Calculated properties

According to ωB97M-V//ωB97X-D3(BJ), the gas-phase dissociation Rh(O)H2⁻ → RhH2 + O⁻ (remark: not checked against measurements; unsure, as CCSD(T) disagrees) has a dissociation energy (T = 0 K) of 3.82 eV.